Calculated properties

Q: What does MACE-MPA-0 (machine-learned potential) give for PtInSn (#59)?
A: The Voigt–Reuss–Hill shear modulus is 28.80 GPa and the VRH-averaged elastic modulus E is 77.51 GPa.

Q: What does MEAM (force field) give for elemental iron (#225)?
A: The Voigt–Reuss–Hill shear modulus is 42.90 GPa, the VRH-averaged elastic modulus E is 118.8 GPa, the C11 is 193.4 GPa, the C12 is 162.0 GPa, the C44 is 81.81 GPa and the ν_VRH is 0.385.
Experiment gives Fe (Im-3m) a shear modulus of 81 GPa (298 K). Experiment gives Fe (bcc, Im-3m) a Young's modulus of 200 GPa (298 K). Experiment gives Fe (α, Im-3m) a Poisson's ratio of 0.28 (293 K).

Task: estimate the PET-OMat-S+D3(BJ) (machine-learned potential) result for In6Te3Se2S (#156).
Answer: Voigt–Reuss–Hill shear modulus 13.12 GPa, VRH-averaged elastic modulus E 33.87 GPa, C11 57.66 GPa, C12 20.85 GPa, C13 14.77 GPa and C33 35.58 GPa

Task: estimate the MACE-MPA-0 (machine-learned potential) result for CdHfRe2Fe2 (Pm).
Answer: Voigt–Reuss–Hill shear modulus 64.23 GPa, VRH-averaged elastic modulus E 171.4 GPa, highest zone-center phonon frequency of the computed cell 251.3 cm^-1, ν_VRH 0.335, longitudinal sound speed in the polycrystalline material 4.342 km/s and transverse sound velocity vt of the polycrystalline aggregate 2.165 km/s

Q: What does MACE-MPA-0+D3(BJ) (machine-learned potential) give for Cd2Zn2PbGeO8 (#25)?
A: The Voigt–Reuss–Hill shear modulus is 40.28 GPa, the VRH-averaged elastic modulus E is 109.7 GPa, the highest zone-center phonon frequency of the computed cell is 654.0 cm^-1, the ν_VRH is 0.361, the longitudinal sound speed in the polycrystalline material is 5.135 km/s and the transverse sound velocity vt of the polycrystalline aggregate is 2.393 km/s.

Task: estimate the DFT (PBEsol) result for SnGeSi2O8 (#1).
Answer: Voigt–Reuss–Hill shear modulus 21.28 GPa, VRH-averaged elastic modulus E 40.65 GPa, highest zone-center phonon frequency of the computed cell 1127 cm^-1, ν_VRH -0.045, longitudinal sound speed in the polycrystalline material 3.483 km/s and transverse sound velocity vt of the polycrystalline aggregate 2.515 km/s

Task: estimate the Stillinger-Weber (force field) result for Zn2CdHg3S3Te3 (#8).
Answer: Voigt–Reuss–Hill shear modulus 23.89 GPa, VRH-averaged elastic modulus E 63.59 GPa, highest zone-center phonon frequency of the computed cell 394.1 cm^-1, CdHgSTe–ZnHgSTe mixing energy (R3m endmembers as reference) -0.909 meV per atom, ν_VRH 0.331 and longitudinal sound speed in the polycrystalline material 3.762 km/s

Task: estimate the PET-MAD-S 1.6 (machine-learned potential) result for Al5Ga3As4Sb4 (#6).
Answer: Voigt–Reuss–Hill shear modulus 33.13 GPa, VRH-averaged elastic modulus E 83.50 GPa, highest zone-center phonon frequency of the computed cell 365.6 cm^-1, Ga2AsSb–Al2AsSb mixing energy (R3m endmembers as reference) 12.77 meV per atom, ν_VRH 0.260 and calculated Vickers hardness (empirical relation) 5.003 GPa